We ran ωB97M-V//ωB97X-D3(BJ) on the gas-phase release of a singly charged hydrogen cation from CHF2⁺ to form CF2 (remark: not checked against measurements) and found that its 0 K dissociation energy is 7.47 eV.

We ran ωB97M-V//ωB97X-D3(BJ) on the gas-phase dissociation AlEt2Cl⁻ → AlEt2⁻ + Cl (remark: not checked against measurements) and found that its 0 K dissociation energy is 4.62 eV.

When the gas-phase dissociation IrCp(CO)(PF3)⁺ → Ir(CO)(PF3)⁺ + Cp is calculated with ωB97M-V//ωB97X-D3(BJ) (remark: not checked against measurements), the 0 K dissociation energy is 5.06 eV.

When the dissociation of CoH(CO)2⁻ into Co(CO)2⁻ and H in the gas phase is calculated with ωB97M-V//ωB97X-D3(BJ) (remark: not checked against measurements; the double hybrid and the other functionals disagree; a ground state's spin is unsure; spin-contaminated), the 0 K dissociation energy is 2.72 eV.

When removal of one neutral CO fragment from the free MnBr(CO)2⁻ ion to leave MnBr(CO)⁻ is calculated with ωB97M-V//ωB97X-D3(BJ) (remark: not checked against measurements; a ground state's spin is unsure; spin-contaminated), the 0 K dissociation energy is 1.09 eV.

We ran ωB97M-V//ωB97X-D3(BJ) on the gas-phase dissociation TiO⁺ → Ti + O⁺ (remark: not checked against measurements; a ground state's spin is unsure) and found that its 0 K dissociation energy is 13.52 eV.

When the gas-phase dissociation SiFBr2I⁺ → SiFBr2⁺ + I is calculated with ωB97M-V//ωB97X-D3(BJ) (remark: not checked against measurements), the 0 K dissociation energy is 1.04 eV.

We ran ωB97M-V//ωB97X-D3(BJ) on the gas-phase dissociation GaHMeCl⁻ → GaMeCl⁻ + H (remark: not checked against measurements) and found that its 0 K dissociation energy is 1.93 eV.

When the gas-phase dissociation BH(OH2)⁻ (in loosely held pieces) → B(OH2)⁻ (as loosely held pieces) + H is calculated with ωB97M-V//ωB97X-D3(BJ) (remark: not checked against measurements; more diffuse functions might bind the anion more), the 0 K dissociation energy is 1.49 eV.

When the gas-phase dissociation HfCl3(NSi2H6)⁻ → HfCl3 + NSi2H6⁻ is calculated with ωB97M-V//ωB97X-D3(BJ) (remark: not checked against measurements), the 0 K dissociation energy is 3.05 eV.

We ran ωB97M-V//ωB97X-D3(BJ) on the F⁻ + GeF2 dissociation channel of isolated GeF3⁻ (remark: not checked against measurements) and found that its 0 K dissociation energy is 3.24 eV.

When the SH⁻ + Ge(SH) fragmentation channel of gas-phase Ge(SH)2⁻ is calculated with ωB97M-V//ωB97X-D3(BJ) (remark: not checked against measurements), the 0 K dissociation energy is 1.87 eV.

We ran ωB97M-V//ωB97X-D3(BJ) on the gas-phase dissociation TiCl3(OPh)⁺ → TiCl2(OPh) + Cl⁺ (remark: not checked against measurements) and found that its 0 K dissociation energy is 8.19 eV.

When the fragmentation of gaseous SnFBr3⁺ to SnBr3⁺ and a neutral F atom is calculated with ωB97M-V//ωB97X-D3(BJ) (remark: not checked against measurements), the 0 K dissociation energy is 2.16 eV.

When the gas-phase dissociation AlH2(SMe)⁻ → AlH(SMe)⁻ + H is calculated with ωB97M-V//ωB97X-D3(BJ) (remark: not checked against measurements), the 0 K dissociation energy is 2.33 eV.

We ran ωB97M-V//ωB97X-D3(BJ) on the unimolecular decomposition of the isolated BCl2(NCO) cation to BCl2 + NCO⁺ (remark: not checked against measurements) and found that its 0 K dissociation energy is 6.21 eV.